Simulation summary

tetragonal YCoPdSi2 (I-4m2); r²SCAN; number of electrons in occupied 3p states per Si atom: 3.0; silicon 3p band centre (filled states only, Fermi level at zero): -3.68 eV
triclinic Tl6MoBr12 (P-1); r2SCAN+rVV10; cell volume per atom: 32 Å3/atom
monoclinic MnCu6Au2 (C2/m); r²SCAN; average Bader volume per Mn atom: 10.7 Å^3; average Bader volume per Cu atom: 11.8 Å^3; average Bader volume per Au atom: 18.8 Å^3
tetragonal BaNiRhSb2 (I-4m2); r²SCAN; small-sphere absorption in water over the 400–700 nm range: 25 μm²/μm³; small-sphere absorption in water over the 700–1350 nm range: 8.8 μm²/μm³